Simulation summary

β-Al0.75Ga1.25O3/β-Al1.25Ga0.75O3 on β-Al1.25Ga0.75O3(−201)
functional: a dielectric-dependent hybrid + spin-orbit coupling
conduction band offset Ec(β-Al1.25Ga0.75O3) − Ec(β-Al0.75Ga1.25O3): 0.488 eV
calculated band gap of β-Al0.75Ga1.25O3: 6.055 eV
calculated band gap of β-Al1.25Ga0.75O3: 6.704 eV

Sr0.5Pb0.5Zr0.75Ti0.25O3/LaScO3 on LaScO3(001)
functional: a dielectric-dependent hybrid + spin-orbit coupling
remark: this method failed a lab check: barrier for electrons
conduction band offset Ec(LaScO3) − Ec(Sr0.5Pb0.5Zr0.75Ti0.25O3): 2.014 eV

YIn0.25Lu0.75O3/SrTiO3 heterojunction (substrate: KTaO3(001))
functional: a dielectric-dependent hybrid + spin-orbit coupling
remark: this method failed a lab check: barrier for electrons
conduction band offset Ec(SrTiO3) − Ec(YIn0.25Lu0.75O3): -2.443 eV

Si0.90625Sn0.09375/Si0.375Ge0.625 on Si(001)
functional: HSE06 + spin-orbit coupling
conduction band offset Ec(Si0.375Ge0.625) − Ec(Si0.90625Sn0.09375): 0.261 eV
calculated band gap of Si0.90625Sn0.09375: 0.693 eV
calculated band gap of Si0.375Ge0.625: 0.693 eV

LaGaO3/AgSbO3 heterojunction (substrate: AgSbO3(001))
functional: a dielectric-dependent hybrid + spin-orbit coupling
remark: this method failed a lab check: barrier for electrons
conduction band offset Ec(AgSbO3) − Ec(LaGaO3): -3.990 eV

β-AlGaO3/β-Al1.5Ga0.5O3 on β-AlGaO3(−201)
functional: a dielectric-dependent hybrid + spin-orbit coupling
conduction band offset Ec(β-Al1.5Ga0.5O3) − Ec(β-AlGaO3): 0.396 eV
calculated band gap of β-AlGaO3: 6.335 eV
calculated band gap of β-Al1.5Ga0.5O3: 6.933 eV

BaSnO3/BaHf0.25Ti0.75O3 on BaSnO3(001)
functional: a dielectric-dependent hybrid + spin-orbit coupling
remark: this method failed a lab check: barrier for electrons
conduction band offset Ec(BaHf0.25Ti0.75O3) − Ec(BaSnO3): 0.924 eV

AlAs0.375P0.625/AlP heterojunction (substrate: AlAs0.375P0.625(001))
functional: HSE06 + spin-orbit coupling
conduction band offset Ec(AlP) − Ec(AlAs0.375P0.625): -0.166 eV
valence band offset Ev(AlAs0.375P0.625) − Ev(AlP): 0.192 eV
calculated band gap of AlAs0.375P0.625: 2.078 eV
calculated band gap of AlP: 2.103 eV

BaHf0.5Ti0.5O3/PbZr0.25Hf0.75O3 heterojunction (substrate: BaHf0.5Ti0.5O3(001))
functional: a dielectric-dependent hybrid + spin-orbit coupling
remark: this method failed a lab check: barrier for electrons
conduction band offset Ec(PbZr0.25Hf0.75O3) − Ec(BaHf0.5Ti0.5O3): 0.170 eV

β-AlGaO3/β-Al1.25In0.25Ga0.5O3 on β-Ga2O3(−201)
functional: a dielectric-dependent hybrid + spin-orbit coupling
conduction band offset Ec(β-Al1.25In0.25Ga0.5O3) − Ec(β-AlGaO3): -0.030 eV
calculated band gap of β-AlGaO3: 6.054 eV
calculated band gap of β-Al1.25In0.25Ga0.5O3: 5.958 eV

In0.125Al0.875As/Al0.4375Ga0.5625As heterojunction (substrate: GaAs(001))
functional: HSE06 + spin-orbit coupling
conduction band offset Ec(Al0.4375Ga0.5625As) − Ec(In0.125Al0.875As): 0.232 eV
valence band offset Ev(In0.125Al0.875As) − Ev(Al0.4375Ga0.5625As): -0.185 eV
calculated band gap of In0.125Al0.875As: 1.869 eV
calculated band gap of Al0.4375Ga0.5625As: 1.916 eV

ZnTe/CdS0.25Se0.6875Te0.0625 heterojunction (substrate: ZnTe(001))
functional: HSE06 + spin-orbit coupling
conduction band offset Ec(CdS0.25Se0.6875Te0.0625) − Ec(ZnTe): -1.350 eV
valence band offset Ev(ZnTe) − Ev(CdS0.25Se0.6875Te0.0625): 0.752 eV
calculated band gap of ZnTe: 1.989 eV
calculated band gap of CdS0.25Se0.6875Te0.0625: 1.391 eV